First-principles data

Within r2SCAN+rVV10, the band of the Si-O stretch of OH bonded to Si (mixed with the bend of OH bonded to Si; motion of the slab's own bonds; 8 modes per cell) at the reacting site after the step O-SiMe3* + AlCl3 → O-AlCl2* + SiMe3Cl (earlier: SiMe3(NMe2) binds at O-H and loses NMe2 as HNMe2) on α-cristobalite SiO₂(101) surface with 4.9 single silanol groups per nm² (1.6 nm² supercell) (remark: such values missed their lab check in r2SCAN+rVV10; the product may have lower forms) is found to have a harmonic vibrational frequency of the band's lowest mode of 897 cm^-1 and a harmonic frequency ω of the band's highest-frequency mode of 988 cm^-1.